Computed values

CeYLi4In2 [P4/mmm] was studied in MACE-MPA-0 (machine-learned potential), where its elastic constant C44 equals 37.56 GPa, its Poisson's ratio (Hill average) equals 0.211, its longitudinal speed of sound in a polycrystal equals 4.354 km/s, its transverse speed of sound in a polycrystal equals 2.636 km/s and its elastic Debye temperature equals 315.9 K.
Sc2PtGa [P4/mmm] was studied in r2SCAN (remark: doubtful: differences from other cells or methods may come from unequal k-meshes, smearings or other settings), where its elastic constant C44 equals 64.44 GPa.